DFT results

Formula & Functional & Remark & Energy penalty for substitutional occupancy by Al relative to its most stable state there [eV] & Relative stability of the Al_Ir–V_Ir pair (energy above the most stable Al state there) [eV] & ΔE_int for Al (interstitial or interstitialcy, relative to the most stable Al state there) [eV] \\
\hline
Al diffusion along the Σ5 (210)[001] symmetric tilt grain boundary in fcc Ir & RPBE & the same calculation in r2SCAN missed its lab check & 0.00 & 1.21 & 0.95 \\